At the r²SCAN-L level, the magnesium gold arsenide MgAuAs (P6_3mc, hexagonal) shows a volume of 20 Å³ per atom.
At the mBEEF level, Be6S5O (P31m, trigonal) (biaxially strained by -0.8% in the (0001) plane) shows a volume of 13 Å³ per atom.